First-principles data

Formula  Space group  Theory  Result
GaSbCl6  P21/c  r2SCAN  Ga EFG V_zz -5.19 10²¹ V/m²; field-gradient asymmetry (V_xx − V_yy)/V_zz at the Ga nucleus 0.42; ⁶⁹Ga NQR frequency 11.04 MHz; nuclear quadrupole coupling constant (NQCC) of gallium-69 21.46 MHz
TiSiAs  P4/nmm  r2SCAN  calculated electronic band gap 0.00 eV